crystal  space group  case  method  remark  result
amorphous Al$_2$O$_3$ bearing 7.2 fluorine atoms per square nanometer  -  F atom (bonded to Al of the surface) of reacted XeF2 (split into Xe (with no bond to the surface) and 2 × F (on Al)), adsorbate coverage of 0.90 per nm²  r2SCAN on r2SCAN+rVV10 geometries  one small patch, and a learned potential made the glass; the surface is metastable, as it has a lower form; other products may be lower  ground-state q$_{Bader}$(F) -0.85 e; Bader charge of F with the core hole (hole charge included) 0.02 e; increase in the adsorbate's Bader electron population with the core hole (an overestimate of the charge transfer) 0.13
amorphous In-Ga-O with In:Ga = 1:5  -  Ga atom (neighbours O at 1.83, 1.83, 1.85 and 1.97 Å; nearest metal Ga at 3.04 Å; 4.5 Å from the defect) at an O vacancy holding two H (charge +1; as H2; the missing O was bonded to 3 Ga; nearest metals Ga at 2.2 Å, Ga at 2.2 Å, Ga at 2.5 Å, In at 3.5 Å and Ga at 3.7 Å)  HSE06 on r2SCAN geometries  a learned potential made the glass; it may ionize in a larger cell; this form is never the stable one in HSE06  atomic s spin population ρ$_s$ in the PAW sphere 0.002 electrons; spin-up minus spin-down p occupancy of the atom's PAW sphere 0.002 electrons; d component of the site-projected spin magnetisation (PAW sphere) 0.000 electrons
ordered Hf$_{0.5}$Zr$_{0.5}$O$_2$  Pc  copper on the hafnium site, N↑ − N↓ equivalent to 3 μB at q = +2 and 4 μB at q = +1, higher-lying local minimum at q = +1  DFT-r2SCAN  the same atoms are lower as another defect; one charge is never the lowest (negative U); a lower electronic state was found; one charge would lose its carrier to a band; one vibration describes it poorly; from an extrapolated curve; such values missed their lab check  Huang–Rhys factor on the q = +2 potential energy surface, starting from the q = +1 structure 14
gaseous ZnCl2(NMe3)  -  -  PBE0-D3(BJ)  -  interatomic distance between the central zinc atom and the chlorine atom of the ligand 2.129 Å; interatomic distance between the central zinc atom and the nitrogen atom of the ligand 2.111 Å; central Zn atomic charge from intrinsic atomic orbitals 1.37 e; Q$_{Bader}$ of the central Zn 1.13 e